Simulation summary

Formula	Symmetry	System	Theory	Remark	Highest zone-center phonon frequency [cm⁻¹]
Ag2Rh3Sb	P-3m1	(0001)-plane biaxial strain: +1.2%	r2SCAN meta-GGA	without LO-TO splitting	214
CaCdK2Sb2	P-4m2	uniaxially strained by +2.4% along [100]	GGA-PBEsol	without LO-TO splitting	208
Pb3S4Sn	R-3m	(0001)-plane biaxial strain: +1.2%	DFT-LDA	without LO-TO splitting	233
Al6As5GaSb2	R3m	-	GGA-PBEsol	without LO-TO splitting	377
Cd3STe3Zn	P3m1	-	MACE-MPA-0 (machine-learned potential)	without LO-TO splitting	256
C2N3Ta4V	P3m1	-	GGA-PBEsol	without LO-TO splitting	698
CuLi3	Fm-3m	-	WC	without LO-TO splitting	381
Au3Zn	P4/mmm	-	PET-OMAD-S (machine-learned potential)	without LO-TO splitting	178
CsRb2ReO4	I-4	-	r2SCAN meta-GGA	without LO-TO splitting	856
SbSc4Te4	C2/m	ε = -3% along [001], all other strain components zero	r2SCAN meta-GGA	without LO-TO splitting	235
CdSe3TeZn3	Cm	-	r2SCAN meta-GGA	without LO-TO splitting	200
KRhO2	R-3m	-	r2SCAN meta-GGA	without LO-TO splitting	504
L12 Pt3Pb	Pm-3m	-	r2SCAN meta-GGA	without LO-TO splitting	150
F6Pb2Sr	Immm	-	SevenNet-0 (machine-learned potential)	without LO-TO splitting	301
ZnGaSn	Fmmm	-	GGA-PBEsol	without LO-TO splitting	217
BiGa2Nb4Rh4Sb	I-4	-	HSEsol	without LO-TO splitting	260